We ran HSE06+D3 on an ultrathin sheet of triclinic HgTeCl [P-1, No. 2] (2 ML) and found that its calculated smallest valence-to-conduction band gap at the same k-point is 1.751 eV.
We ran optB86b-vdW on the rhombohedral Cu2MgSe2 (11-20) surface [R-3m, No. 166] (3.9 Å slab) and found that its calculated smallest valence-to-conduction band gap at the same k-point is 1.330 eV.
When a (11-20) film of Rb4BeP2 (about 9 Å thick (on the ordered crystal's own axes)) is calculated with HSEsol, the calculated smallest valence-to-conduction band gap at the same k-point is 0.827 eV.
We ran HSE06 on a (11-20) film of In4NP3 (about 10 Å thick) and found that its calculated smallest valence-to-conduction band gap at the same k-point is 1.290 eV.
When rhombohedral ordered InTe0.5S0.5 [R3m, No. 160] is calculated with HSE06+D3, the calculated smallest valence-to-conduction band gap at the same k-point is 1.049 eV.
We ran HSE06 on the trigonal B3P2As (11-20) surface [P3m1, No. 156] (8.1 Å slab) and found that its calculated smallest valence-to-conduction band gap at the same k-point is 1.613 eV.
When the trigonal ordered Sc0.5In0.5N (11-20) surface [P3m1, No. 156] (5.3 Å slab) is calculated with HSE06, the calculated smallest valence-to-conduction band gap at the same k-point is 1.813 eV.
When the monoclinic AlGa4InSb6 (010) surface [Cm, No. 8] (6.5 Å slab) is calculated with HISS+SOC, the calculated smallest valence-to-conduction band gap at the same k-point is 1.728 eV.